According to r2SCAN ΔSCF, a Ga atom (with a share of the trapped electrons; neighbours O at 1.89 and 1.95 Å; H at 1.62 Å; nearest metal In at 2.61 Å; 1.59 Å from the defect) at an O vacancy holding one H (charge -1; as H on metal; the missing O was bonded to 1 In, 1 Ga and 1 Zn; nearest metals In at 1.5 Å, Ga at 1.6 Å, Ga at 2.6 Å, Ga at 3.5 Å and Ga at 3.6 Å) in amorphous InGaZnO4 (remark: not checked against measurements; a learned potential made the glass; the structure isn't a minimum in HSE06; metals trap two of the electrons, and in HSE06 such forms are almost never as stable as charge +1; without the cell's charged background, about 0.2 eV higher per unit of positive charge) has a ΔE_B(Ga 2p) with respect to the pristine-film Ga average of -0.56 eV.
According to r2SCAN+rVV10, a free-standing (011) film of 5 cation layers cut from polar orthorhombic (Pca21) HfO2 (polar axis c, bare) (remark: this method missed its lab check) has a relative change in interlayer spacing from the bulk value for cation layers 1 and 2 (layer 1 at the positive face of the polarisation) of -22.5 %, a relative change in interlayer spacing from the bulk value for cation layers 2 and 3 (layer 1 at the positive face of the polarisation) of 10.2 %, a relative change in interlayer spacing from the bulk value for cation layers 3 and 4 (layer 1 at the positive face of the polarisation) of 5.2 % and a relative change in interlayer spacing from the bulk value for cation layers 4 and 5 (layer 1 at the positive face of the polarisation) of -13.6 %.
At the DD-PBE0 on HSE06 geometries level, a substitutional Co dopant (Co_Si) in diamond cubic silicon (charge 0, spin 1/2, about C3v symmetry, nucleus: Si with 4 Si at 2.34 to 2.36 Å, 3.91 Å from the atom with the most spin, mean of 3 alike) (remark: not fully relaxed; may be spin-contaminated; the isotropic part lacks core polarization) shows a Si-29 contact hyperfine constant of -21.2 MHz and a ²⁹Si dipolar hyperfine coupling T (A∥ = a_iso + 2T) of -3.67 MHz.
According to HSE06 at r2SCAN's lattice, C on O's site next to Sn on Si's site in alpha-quartz SiO2 (P3221) (charge -1, C1 symmetry) has a bond length r(C–Si) in the defect centre of 1.779 Å.
At the optB88-vdW//rev-vdW-DF2 level, adsorbed Al(CH3)2Br on Mo(111) (remark: the same calculation in rev-vdW-DF2 missed its lab check on binding energies) shows an adsorption free energy in the harmonic approximation at 200 °C and 10 Pa of -1.80 eV, an adsorption free energy in the harmonic approximation at 300 °C and 10 Pa of -1.50 eV and an adsorption free energy in the harmonic approximation at 400 °C and 10 Pa of -1.21 eV.
According to harmonic transition-state theory on r2SCAN+rVV10//rev-vdW-DF2, the reaction Ru(cymene)(chd)* → Ru(cyclo[C(CH(CH3)2)CHCHC(CH2)CHCH])(chd)* + H* on Ru(0001) precovered with 10.1 H per nm² (1.59 nm² cell, chd: 1,3-cyclohexadiene, cymene: p-cymene) (remark: the same calculation in rev-vdW-DF2 missed its lab check on clean surfaces' barriers; the search may have missed a lower arrangement of the layer; may be too fast, as any rise to the separated fragments isn't counted) has a log10 of the forward rate constant in s⁻¹ at 200 °C of 10.0, a log10 of the forward rate constant in s⁻¹ at 300 °C of 10.5 and a log10 of the forward rate constant in s⁻¹ at 400 °C of 10.9.